Simulation summary

Crystal	Symmetry	System	Theory	Remark	Result
bare Cu(111) slab	-	dichlorobis(cyclopentadienyl)hafnium adsorbed on a full inhibitor layer of acetylacetone (enol) (bound by Hacac → C5H7O2* + ½ H2; 2.7 per nm²), less one molecule per cell,, 1.48 nm² surface unit cell, gas-phase pressure of 10 Pa	transition-state theory on r2SCAN+rVV10	not checked against measurements; the inhibitors move aside, over an unknown barrier; with estimated vibrations	log10 of the equilibrium site occupancy (fraction of sites) by the intact molecule at 250 °C, neglecting reactions -4.7
diamond cubic Si	Fd-3m, no. 227	boron-vacancy complex (V_Si–B_Si), charge 0, Cs symmetry, local vibrational mode: the highest of 2	RPBE at r2SCAN's lattice	-	harmonic frequency calculated in the 64-atom host supercell with one k-point 693 cm^-1
polar orthorhombic (Pca21) ZrO2 with Ce on 9.38% of the cation sites	-	stress-free, one quasi-random Zr29Ce3O64 cell, lowest unconstrained path found for polarization reversal in 32 formula units	r2SCAN+rVV10	-	saddle-point volume per cation site 34.62 Å³; theoretical Eg (at the transition state) 2.46 eV
SiH3Cl adspecies on the Si termination of tetragonal MoSi2(112)	-	-	rev-vdW-DF2	this method missed its lab check	ΔE_ads (negative for stable adsorption) -0.34 eV; formation energy taking SiH4(g), HCl(g) and H2(g) as reference states -1.10 eV
fcc Cu(111) / Ti-terminated C49 TiSi2(010) junction	-	layers bottom-up, 16:7 surface cells, max. strain 0.5%, close-packed directions parallel	r2SCAN + Landauer transport	this method missed its lab check on sharp joins of pure metals; an idealized interface	RA product 9.33 fΩ m²; R̄ (incident from bottom Cu) 92.6 %; ⟨R⟩ from the top TiSi2 side 62.2 %; specific Landauer conductance (per unit area) 0.08288 ×10¹⁵ S/m²
isolated neutral H–Rh atom pair	-	lowest electronic state found, relative to the separated-atom limit	scalar-relativistic LDA	not checked against measurements	interaction energy at a separation of 1.2 Å -2.150 eV; interaction energy at a separation of 1.3 Å -3.120 eV
atomic Cl adsorbed on Si-terminated PtSi(011) (axes b < a < c)	-	surface cell area 1.58 nm²	optB88-vdW//rev-vdW-DF2	not checked against measurements	average formation energy per adsorbate at a coverage of 7.6 nm⁻², relative to gas-phase Cl2 -2.01 eV
amorphous Ga-Zn oxide (Ga:Zn = 5:1)	-	O atom (bonded to 3 Ga; 3.53 Å from the defect) at interstitial H (charge +1; as a hydroxyl; nearest metals Ga at 2.3 Å, Ga at 2.4 Å, Ga at 2.5 Å, Ga at 2.5 Å and Ga at 3.1 Å)	LAK on r2SCAN geometries	such values missed their lab check; a learned potential made the glass	C_Q (e²qQ/h) of ¹⁷O -4.75 MHz
SiO2 (amorphous)	-	reaction Si-O + HBr → Si-Br + H-O of one molecule with one Si-O bond, for one representative 1.6 Å Si–O bond, attacked Si coordinated by 4 O, leaving O by 2 Si, Si–O–Si angle 165°	PBE0-D3(BJ) on r2SCAN+rVV10 geometries	a learned potential made the glass	theoretical Eg(Γ) before the molecule arrives 8.24 eV; theoretical band gap Eg of the simulation cell (Γ point, pre-reactive complex) 7.09 eV
monoclinic HfO2(010) between Pt(111) electrodes	-	Hf atom (bonded to 6 O at 1.99 to 2.28 Å; 3.2 Å into the monoclinic HfO2(010) from the electrode's outer plane) in a stack	LAK ΔSCF on r2SCAN geometries	atoms' shifts narrowly missed their lab check; one small model of the interface; the oxide's binding energies are probably too high	Hf 4f binding-energy shift from gaseous HfF4 (Fermi-level reference for the solid, vacuum-level reference for the gas) -9.56 eV
single Mg adatom on the Mg(0001) surface	-	-	DFT (PBEsol)	the same calculation in r2SCAN+rVV10 missed its lab check on barriers	lowest-barrier direction's hop activation energy 0.015 eV
Br/Al(111) with 7.3 Br atoms nm⁻² adsorbed on the originally clean surface	-	removal of one surface atom as AlBr3(g), 0.83 nm² surface cell	rev-vdW-DF2//r2SCAN+rVV10	not checked against measurements; a rebuilt layer, which a real surface needn't reach; an upper bound	lowest removal energy found among the sites, with any ligands supplied by the surface 1.07 eV
O substituting for one Rh atom in the first layer of the Rh(100) surface	-	O moves off-site on relaxation	RPBE on rescaled rev-vdW-DF2 geometries	the same calculation in rev-vdW-DF2 missed its lab check on pure metals	substitution energy of O for Rh (O referenced to gas-phase H2O minus H2, Rh to solid Rh) 1.02 eV; solute segregation energy (zero at the corresponding site 3.7 Å deep, negative where this site is more stable) -2.95 eV
cubic intermetallic Al3Sc	Pm-3m, no. 221	vacancy-mediated tungsten diffusion, Al-site substitutional–vacancy pair, vacancy also on the Al site	DFT (r2SCAN)	-	Bader charge on W in the most stable configuration -2.06 e; magnetic moment of the tungsten atom in the minimum-energy configuration 0.0 Bohr magnetons; defect relaxation volume in the ground state 1.2 Å³; shortest W–Al interatomic distance in the most stable configuration 2.77 Å; shortest W–Sc interatomic distance in the most stable configuration 2.88 Å
beta-Ga2O3	-	tungsten-on-gallium substitution (W_Ga), Ga site with 6 O ligands, mean bond length 2.00 Å, net spin moment 1 μB when the charge is +2 and 2 μB when it is +1	HISS	this method missed its lab check	trap level Et − Ev (+/2+) 3.44 eV; trap depth Ec − Et (+/2+) 1.95 eV
Σ35 (513)[11-2] symmetric tilt grain boundary in rock-salt ZrN	-	-	DFT (r2SCAN)	-	nearest-neighbor N-N distance (shortest) 2.57 Å; minimum N-Zr internuclear distance 2.09 Å; nearest-neighbor Zr-Zr distance (shortest) 3.09 Å
isolated neutral Na–Sc atom pair	-	lowest state identified, negative values mean the scandium end is negative	scalar-relativistic r2SCAN	-	net electric dipole at a pair distance of 0.4 Å 2.09 D; net electric dipole at a pair distance of 0.45 Å 0.64 D; net electric dipole at a pair distance of 0.5 Å 0.21 D; net electric dipole at a pair distance of 0.6 Å 0.82 D; net electric dipole at a pair distance of 0.7 Å 2.84 D; net electric dipole at a pair distance of 0.8 Å 2.32 D
Ge-Si bond breaking by HF2⁻(aq) in SiGe modeled as a GeH3-SiH3 cluster	-	extra explicit H2O: 3, etchant: 1 mol/L, pathway: direct, no adduct	PBE0-D3(BJ)/SMD//B3LYP-D4	this method missed its lab check	reactant-complex free energy at 25 °C, referenced to the free reactants 27.2 kJ/mol; Gibbs free energy of the transition state (Ge–F formation, Ge–Si cleavage and H transfer) relative to the separated reactants at 25 °C 164.2 kJ/mol; ΔG of the product complex vs. separated reactants (25 °C) 34.7 kJ/mol
gaseous SiH2(PMe3)	-	name: dihydrido(trimethylphosphine)silicon	ωB97X-D3(BJ)	-	Si–H distance (center to ligand) 1.528 Å; silicon–phosphorus distance 2.261 Å; H–Si–H valence angle 95 degrees; angle H-Si-P 87 degrees
Ge(100)-(2×1):H with one H per dimer atom	-	reaction PCl3 → PCl2* + Cl*, 1.28 nm² surface unit cell, gas-phase pressure of 10 Pa	transition-state theory on rev-vdW-DF2//r2SCAN+rVV10	this method missed its lab check on sticking probabilities; a lower path may exist; a structure isn't fully relaxed; other bonds change too; the saddle may be that of another motion; with estimated vibrations	log10 of the first-order rate constant for reaction of the adsorbed species, in s⁻¹, at 250 °C -4.5
gaseous MgCl(NEtMe)	-	-	PBE0-D3(BJ)	-	permanent dipole moment 2.56 D; E_HOMO -5.72 eV; theoretical HOMO-LUMO separation 4.70 eV; zero-point energy (ZPE) 289.7 kJ/mol; molar entropy under standard conditions of pressure, 298 K 384 J/(mol K); harmonic ν̃ of the most intense IR band 2945 cm^-1
β-Si3N4	P63/m	C on Si's site next to P on Si's site, charge +1, Cs symmetry, atom: the defect's C, with 3 N as neighbours	DFT (r2SCAN)	-	Einstein wavenumber ν̃_E in the stiffest direction with the remaining atoms held fixed 1087 cm^-1; Einstein-oscillator wavenumber ν̃_E for one atom vibrating along its second-stiffest axis in an otherwise rigid lattice 1022 cm^-1; ν̃_E (softest axis, all other atoms fixed) 611 cm^-1
bcc Mo(100) with 8.2 N atoms per nm², deposited at random and annealed	-	mean of 2 samples, 159 Å² surface cell	PBEsol + Boltzmann transport	the same calculation in r2SCAN missed its lab check; the bare face reconstructs in this cell	complement of the specularity parameter, 1 - p (0 for specular scattering) 0.658; thickness-normalized surface resistivity contribution, Δρ·t per surface, thick film 8.07 μΩ cm nm
P21/c monoclinic phase of ZrO2 with Si dopants on 6.25% of cation sites and Sn co-dopants on 6.25%	-	cell and ions relaxed to zero stress, single Zr28Si2Sn2O64 SQS cell	hybrid DFT (HSE06)	not checked against measurements; a more distorted form of the stress-free monoclinic phase is lower	shortest edge length of the pseudo-cubic unit cell 5.114 Å; median of the three pseudocubic lattice parameters 5.117 Å; longest edge of the pseudocubic cell 5.374 Å
cubic hafnium carbide HfC	Fm-3m, no. 225	vacancy-mediated copper diffusion, C-site substitutional–vacancy pair, vacancy also on the C site	optB86b-vdW on r2SCAN geometries	not checked against measurements; activation energies built on it missed their lab check	migration barrier in all three dimensions 3.45 eV; energy of the highest solute–vacancy exchange transition state above the lowest-energy solute–vacancy pair 1.84 eV
dissociative electron attachment to gas-phase InHFCl yielding F⁻ and InHCl	-	-	PBE0-D3(BJ)//ωB97X-D3(BJ)	not checked against measurements	reaction threshold energy from thermochemistry at 0 K 1.40 eV
isolated neutral Al–Cu atom pair	-	lowest electronic state found, relative to the separated-atom limit	scalar-relativistic CCSD(T)	not checked against measurements	interaction energy at a separation of 0.2 Å 7200.4 eV; interaction energy at a separation of 0.25 Å 4577.5 eV; interaction energy at a separation of 0.3 Å 2987.5 eV; interaction energy at a separation of 0.35 Å 2021.7 eV; interaction energy at a separation of 0.4 Å 1411.7 eV; interaction energy at a separation of 0.45 Å 1011.4 eV
perovskite SrTiO3 supercell of 8 formula units with 1 Ti replaced by Mg and another 2 by Nb	-	relaxed to zero stress, lowest-energy configuration sampled, SG P1	r2SCAN+rVV10	not checked against measurements; its symmetry isn't settled	average distance from Ti to its bonded neighbors 1.951 Å; shortest Ti bond length 1.847 Å; CN_eff(Ti) 5.8; maximum Ti displacement from the ideal position 0.11 Å; maximum O displacement from the ideal position 0.33 Å
the gas-phase reaction Pd(iPr-fmd)2 → Pd(iPr-fmd) + iPr-fmd	-	iPr-fmd: N,N'-diisopropylformamidinato	ωB97M(2)//PBE0-D3(BJ)	not checked against measurements	bond dissociation energy at 298 K (as an enthalpy) 353.4 kJ/mol
Ir	Fm-3m	Co on Ir's site at the coherent twin boundary on (111)	DFT (r2SCAN)	this method missed its lab check	change in fault energy per 1% of sites, estimated for a dilute random solid solution -5.0 mJ/m²
the gas-phase dissociation GeOCl2 → GeCl2 + O	-	-	ωB97M-V//ωB97X-D3(BJ)	not checked against measurements	bond dissociation energy D_0 3.15 eV
SiH3SiH* → SiH3* + SiH* on Si-terminated Mo3Si(110)	-	-	harmonic transition-state theory on rev-vdW-DF2	this method missed its lab check on barriers; an adsorbate has partly split	log10 of the forward rate constant in s⁻¹ at 200 °C 8.2; log10 of the forward rate constant in s⁻¹ at 300 °C 9.0; log10 of the forward rate constant in s⁻¹ at 400 °C 9.6